Compound	Symmetry	System	Method	Remark	Result
Cu4MnNiGe2S8	Amm2	-	optPBE-vdW	-	electronic density of states near the Fermi level (within about 0.4 eV) 0.408 states/eV per atom; degree of spin polarisation around E$_{F}$ 1.63 %; largest local spin magnetic moment μ$_{spin}$ 3.981 Bohr magnetons
Sr$_{5}$AgZn$_{4}$	No. 123	(101) facet, 3.7 Å film	r2SCAN	-	WF 2.95 eV
BaGaP2O8	P-3	-	HSE06	-	electronic density of states near the Fermi level (within about 0.4 eV) 0.492 states/eV per atom
In$_{6}$NP$_{4}$As	No. 146	Si$_{P}$ center (site 2 of 2), 1 in 8	r2SCAN	-	ΔE$_{sub}$ 2.02 eV
Mg$_{2}$Sc$_{2}$Cu	No. 139	neutral v$_{Mg}$ center, 25-atom cell, from the pure elements	PBEsol	-	E$_{f}$ 1.34 eV
LaAl$_{3}$Ge$_{2}$	No. 194	Si$_{Al}$ center (7-fold site), 1 in 18	HSE06	-	electronic density of states near the Fermi level (within about 0.4 eV) 0.365 states/eV per atom
VFe$_{2}$Pt$_{2}$	-	(001) slab, about 8 Å thick ({110} on the underlying tetragonal axes), with Ir for the outermost Pt	PBEsol	doubtful	WF 4.64 eV
ordered PbS$_{0.75}$Se$_{0.25}$	No. 42	neutral S$_{Se}$ center, 32-atom cell, from the pure elements	N12	doubtful: it includes the strain energy of another functional's geometry	E$_{f}$ -0.04 eV